Calculated properties

According to G₀W₀@HSE06 (with r2SCAN's spin-orbit coupling added), RuSbS (space group P21/c) (start: HSE06) has a spin-orbit-corrected minimum direct gap from HSE06-based G₀W₀ of 1.65 eV and a minimum direct gap minus fundamental gap (G0W0 on HSE06, with spin-orbit coupling) of 0.09 eV.